Computed values

Formula & Case & Theory & Remark & Result \\
\hline
layered hexagonal GaN alloyed with Zn and Ge (25% and 25% of the cation sublattice, respectively), flat layers imposed & stress-free, one quasi-random Ga24Zn12Ge12N48 cell & r2SCAN+rVV10 & not checked against measurements & a lattice parameter 3.306 Å; unit-cell edge c 4.706 Å \\
the reaction Ru(CH2CHCHCH2)(PhEt)* → Ru(CH2CHCHCH)(PhEt)* + H* on Ru(0001) & PhEt: ethylbenzene & harmonic transition-state theory on RPBE//rev-vdW-DF2 & - & log10 of the site-normalized backward rate constant in s⁻¹ at unit coverages, 300 °C 1.2; log10 of the reactive uptake coefficient per gas-surface collision at T = 300 °C -2.5 \\
Si$_{3}$N$_{4}$ on (001) silicon & Si atom (bonded to 4 Si at 2.36 to 2.51 Å; 4.2 Å from the defect's centre; 8.1 Å into the Si from the other interface) at interstitial H (charge -1; 8.1 Å into the Si from the interface) in a stack & PBEsol ΔSCF on HSE06 geometries & atoms' shifts narrowly missed their lab check; one small model of the interface; the frozen core made Si's shifts 12% too large in test molecules & E$_{B}$(Si 2p, with defect) − E$_{B}$(Si 2p, same atom without defect) -0.59 eV; initial-state part of the defect-induced Si 2p BE shift (same atom, with vs. without the defect) -0.49 eV; core-hole screening contribution to the Si 2p shift with respect to the same atom in the absence of the defect -0.10 eV \\
surface reaction SiH$_{3}$CH$_{3}$* → SiH$_{2}$CH$_{3}$* + H* on silicon-terminated NbSi$_{2}$(10-12) precovered with 3.9 N(CH$_{3}$)$_{2}$/nm² & 1.53 nm² cell & harmonic transition-state theory on optB88-vdW//rev-vdW-DF2 & the same calculation in rev-vdW-DF2 missed its lab check on clean surfaces' barriers; the surface itself rearranges; the layer rearranges into a higher form than its reference, and a lower one may exist & log10 of the site-normalized backward rate constant in s⁻¹ at unit coverages, 300 °C 6.1 \\
the aqueous cleavage of the Ti-N bond of TiF3-NH2 (a cluster model of the oxidised surface of a nitride of Ti) by H2O2 (keeping its O-O bond) & 3 further explicit waters, etchant at 1 mol/L, a path on which the metal first binds the new group & PBE0-D3(BJ)/SMD//B3LYP-D4 & this method missed its lab check; includes the metal's uptake of water; the metal may hold too few waters & ΔG$_{RC}$ relative to isolated reactants (T = 25 °C) -91.4 kJ mol⁻¹; G$_{rel}$ of the 1st intermediate (intact bond, new metal-bound group other than H2O, T = 25 °C, referenced to separated reactants) -82.7 kJ mol⁻¹; Gibbs free energy of TS2 (3 H transfers) relative to the separated reactants at 25 °C -68.3 kJ mol⁻¹; G$_{rel}$ of intermediate 2 after coordination of a new non-water ligand to the metal and before bond cleavage (25 °C, reference: separated reactants) -106.1 kJ mol⁻¹; ΔG(TS3, Ti–N cleavage + H transfer) vs. separated reactants at 25 °C -65.8 kJ mol⁻¹; Gibbs free energy change from the separated reactants to the product complex at 25 °C -126.7 kJ mol⁻¹ \\
polar o-Hf$_{0.25}$Zr$_{0.75}$O$_{2}$ with 6.25% of the cations replaced by Y and 1.56% of the O sites left vacant as compensation & stress-free, one quasi-random Zr23Hf7Y2O63 cell & HSE & not checked against measurements & mean high-frequency relative permittivity 4.55 \\
α-quartz SiO$_{2}$(0001) (9.7 geminal silanols per nm²) with 9.7 OH per nm² replaced by F & one impact of a neutral 25 eV Ar atom, incident along the normal, on a line that passes 1.19 Å from F 1.3 Å above the top and 1.39 Å from Si at the top, slab at 0 K & r2SCAN molecular dynamics & not checked against measurements; one trajectory, not a mean & number of ruptured substrate bonds in the final configuration 0.00 \\
chlorinated (0001) surface of α-Al$_{2}$O$_{3}$ carrying 5.1 terminal (singly bonded) Cl and 5.1 bridging OH per nm² & N atom (in C9H24HfN3; bonded to 2 C and Hf) of the adsorbed product of the step O-H* + Hf(NEtMe)4 → O-Hf(NEtMe)3* + HNEtMe, coverage 0.73 per nm² & PBEsol ΔSCF on r2SCAN+rVV10 geometries & its lab check passed, but had no case like this; the product may have lower forms & E$_{B}$(N 1s) (adsorbate-free surface E$_{vac}$ = 0, calibrated to one experimental line) 404.89 eV \\
gas-phase oxidative addition Ru(chd)(CO)2 + H2S → RuH(chd)(SH)(CO)2 & chd: 1,3-cyclohexadiene & transition-state theory with Eckart tunneling on PW6B95-D3(BJ)//ωB97X-D3(BJ) & the same calculation in ωB97M-V missed its lab check on rates; overstated, as the saddle lies below the reactants; may be far slower at low pressure & base-10 logarithm of the limiting high-pressure rate constant k$_{∞}$ in cm³ molecule⁻¹ s⁻¹ at 100 °C -11.6; base-10 logarithm of the limiting high-pressure rate constant k$_{∞}$ in cm³ molecule⁻¹ s⁻¹ at 200 °C -12.1; base-10 logarithm of the limiting high-pressure rate constant k$_{∞}$ in cm³ molecule⁻¹ s⁻¹ at 300 °C -12.4; base-10 logarithm of the limiting high-pressure rate constant k$_{∞}$ in cm³ molecule⁻¹ s⁻¹ at 400 °C -12.6 \\
clean Ge(111)-2×2 adatom surface & reaction Si2Cl6(g) → SiCl3* + SiCl3* (dissociative adsorption; SiCl3 goes to the Ge rest atom and SiCl3 to the Ge adatom) at an adatom and the nearest rest atom (bare Ge and bare Ge), 1.66 nm² cell & r2SCAN+rVV10 & - & final-state Si–Ge bond length (shorter of the two bonds formed) 2.38 Å; r(Si-Ge) of the longer of the two newly formed bonds in the final state 2.39 Å \\
adsorbate-free Pd(111) & O atom (bonded to C, and to Pd of the surface) of intact adsorbed Mo(CO)6, coverage 0.95 per nm² & r2SCAN+rVV10 & at best metastable, as a reacted form is lower & bond length d(O-C) 1.20 Å; distance from adsorbate O to the bonded surface Pd atom 2.34 Å; perpendicular height above the outermost heavy atom of the adsorbate-free substrate 2.1 Å \\
amorphous oxide of In and Ga in the atomic ratio 2:1 & O atom (bonded to 3 In and 1 Ga; 3.10 Å from the defect) at interstitial H (charge +1; as a hydroxyl; nearest metals In at 2.5 Å, In at 2.5 Å, In at 2.8 Å, In at 3.0 Å and In at 3.1 Å) & HSE06 on r2SCAN geometries & such values missed their lab check; a learned potential made the glass; the sign means little, as η is near 1 & nuclear quadrupole coupling constant C_Q of ¹⁷O 2.92 MHz \\